{"formula": "tBuNH2 adsorbed on bare Rh(111)", "case": "molecularly adsorbed at 1.01 per nm²", "xc": "r2SCAN+rVV10", "min. d(N–Rh), adsorbate N to surface Rh [Å]": 2.14, "largest-magnitude change in C-N bond length on adsorption (signed) [Å]": 0.028, "largest-magnitude change in C-H bond length on adsorption (signed) [Å]": 0.012}